First-principles data

crystal & space group & method & remark & result \\
\hline
Re$_{3}$Mo$_{4}$Ta$_{3}$Li$_{4}$N$_{16}$ (100) surface & #38 & r2SCAN meta-GGA & may be polar & surface energy γ 2.29 J/m^2 \\
vanadyl arsenate & #62 & r²SCAN+rVV10 & - & E$_{f}$ -1.90 eV atom⁻¹ \\
BiNiO$_{5}$As & #2 & HSE06 hybrid DFT & - & magnetic moment per atom 0.00 μB/atom \\
Be$_{2}$Ta$_{3}$Si & #63 & DFT-LDA & - & calculated density 12.39 g cm⁻³; energy above the convex hull of competing phases -5 meV per atom; Fermi-level density of states 0.33 per eV per atom \\